First-principles data

| Crystal | Space group | System | Theory | Remark | Result |
|---|---|---|---|---|---|
| diamond cubic Si | Fd-3m, #227 | Sn-vacancy complex, charge 0, spin 1, about D3d symmetry, nucleus: Si with 4 Si at 2.36 to 2.39 Å, 3.92 Å from the atom with the most spin, mean of 6 alike | HSE | the ground state is unsure | spin-up minus spin-down electron count in the atom's Voronoi cell 0.013 electrons; atomic s spin population ρs (PAW sphere) 0.001 electrons; spin-up minus spin-down p occupation in the atom's PAW sphere 0.005 electrons |
| 4H-SiC | P63mc | O on C's site next to O on C's site, 4H polytype, charge +1, spin 1/2, on the hexagonal site of C and the hexagonal site of C, about C1 symmetry, nucleus: Si with 4 C at 1.87 to 1.88 Å, 3.01 Å from the atom with the most spin | r²SCAN on HSE06 geometries | this charge is never the stable one | spin-up minus spin-down electron count in the atom's Voronoi cell 0.029 electrons |